First-principles data

Crystal & Space group & Theory & Mean atomic volume [Å^3/atom] \\
\hline
BaGaSi & P-6m2 & r2SCAN+rVV10 & 26 \\